Crystal & System & Functional & Remark & Result \\
\hline
interstitial H in amorphous In-Ga-Zn oxide (In:Ga:Zn = 1:3:6) & 154-atom sample no. 7 & HSE06 & a learned potential made the glass; not checked against measurements; the RPA puts such levels lower in energy & (+1/-1) transition level below the conduction band minimum (most stable site for each charge state, hydride only for charge -1) -0.35 eV; depth of the thermodynamic transition level ε(+1/-1) below the CBM, using the most stable site for each charge -0.24 eV \\
F on O's site in amorphous In-Ga-Zn oxide (In:Ga:Zn = 1:1:4) & at an O site originally bonded to Zn at 1.87 Å, Zn at 1.92 Å, Zn at 1.93 Å, In at 2.24 Å & HSE06 (relaxed in HSE06) & a learned potential made the glass; not checked against measurements; one site in one model & (+/-) thermodynamic transition level below the conduction band edge -0.48 eV \\
substitutional F on the O site in amorphous In-Zn-O (In:Zn = 1:5) & at an O site originally bonded to Zn at 1.90 Å, Zn at 1.91 Å, Zn at 1.92 Å, In at 2.30 Å & HSE06 (relaxed in HSE06) & a learned potential made the glass; not checked against measurements; one site in one model; may include the glass's own relaxation; the ion has left its site, so it's more like an interstitial near a neutral vacancy & (+/-) thermodynamic transition level below the conduction band edge -0.47 eV \\
oxygen vacancy (V_O) in amorphous indium zinc oxide with In:Zn = 2:1 & mean over samples & HSE06 & a learned potential made the glass; not checked against measurements; the RPA puts such levels lower in energy; some of its traps are shallow in r2SCAN, and may ionise in a larger cell & depth of the thermodynamic transition level ε(+2/0) below the CBM, using the most stable site for each charge -0.54 eV \\
substitutional N on the O site in amorphous In-Zn-O (In:Zn = 1:3) & at an O site originally bonded to Zn at 2.02 Å, In at 2.11 Å, In at 2.11 Å, In at 2.45 Å & DD-PBE0 & a learned potential made the glass; not checked against measurements, and a related check on crystals missed; one site in one model & (+/-) thermodynamic transition level below the conduction band edge 0.83 eV; (+/-) thermodynamic transition level above the valence band edge 1.95 eV \\
O interstitial in amorphous InGaZnO$_4$ (cooling rate 3 K/ps) & at a site where it rests at charge 0 as a peroxide ion, with O bonded to Ga at 2.06 Å, In at 2.37 Å, In at 2.44 Å, and O bonded to Ga at 1.86 Å, In at 2.44 Å & HISS & a learned potential made the glass; not checked against measurements, and a related check on crystals missed; one site in one model; includes a lasting rearrangement of the glass & (0/2-) thermodynamic transition level below the conduction band edge 1.29 eV; (0/2-) thermodynamic transition level above the valence band edge 2.21 eV \\
Cl on O's site in amorphous Ga-Zn oxide (Ga:Zn = 1:5) & at an O site originally bonded to Zn at 1.90 Å, Zn at 1.95 Å, Zn at 1.99 Å, Zn at 2.06 Å & DD-PBE0 & a learned potential made the glass; not checked against measurements; one site in one model; includes a lasting rearrangement of the glass & (+/-) thermodynamic transition level below the conduction band edge -0.11 eV \\
interstitial O in non-crystalline In-Zn oxide of metal ratio In:Zn = 1:2 & at a site where it rests at charge 0 as a peroxide ion, with O bonded to In at 2.18 Å, In at 2.23 Å, In at 2.32 Å, and O bonded to Zn at 2.02 Å, Zn at 2.05 Å, Zn at 2.27 Å & HSE06 (relaxed in HSE06) & a learned potential made the glass; not checked against measurements, and a related check on crystals missed; the RPA puts such levels lower in energy; one site in one model; includes a lasting rearrangement of the glass & (0/2-) thermodynamic transition level below the conduction band edge 0.58 eV \\
an interstitial O2 molecule in amorphous In-Ga-Zn oxide (In:Ga:Zn = 5:1:6) & at a site beside a void where it rests at charge 0 as a triplet O2 molecule, with O bonded to no metal, and O bonded to In at 2.60 Å & HISS & a learned potential made the glass; not checked against measurements, and a related check on crystals missed; one site in one model & (0/2-) thermodynamic transition level below the conduction band edge 0.90 eV; (0/-) thermodynamic transition level below the conduction band edge 1.23 eV; (-/2-) thermodynamic transition level below the conduction band edge 0.57 eV \\
oxygen interstitial defect in amorphous In-Ga-Zn oxide of metal composition In:Ga:Zn = 2:3:1 & at a site where it rests at charge 0 as a peroxide ion, with O bonded to In at 2.10 Å, In at 2.13 Å, and O bonded to Ga at 1.91 Å, In at 2.33 Å & HSE06 & a learned potential made the glass; not checked against measurements, and a related check on crystals missed; the RPA puts such levels lower in energy; one site in one model & (0/2-) thermodynamic transition level below the conduction band edge 1.02 eV \\
interstitial O in amorphous In-Zn oxide (In:Zn = 5:1) & mean over sites & HSE06 & a learned potential made the glass; not checked against measurements, and a related check on crystals missed; the RPA puts such levels lower in energy & (0/2-) thermodynamic transition level below the conduction band edge 0.42 eV \\
oxygen vacancy in 2:1:2 amorphous In-Ga-Zn oxide (In:Ga:Zn cation ratio) & 161-atom sample no. 6 & HSE06 (relaxed in HSE06) & a learned potential made the glass; not checked against measurements; the RPA puts such levels lower in energy & depth of the thermodynamic transition level ε(+2/0) below the CBM, using the most stable site for each charge -0.38 eV \\